orthorhombic LiSrBi intermetallic (Pnma, orthorhombic), (100) surface plane, 4.0 Å thick layer | HSE06 hybrid DFT | mean nearest-neighbour distance: 2.976 Å | separation of the film's two opposite outermost atomic planes: 3.008 Å | minimum atomic pair distance r$_{min}$: 2.846 Å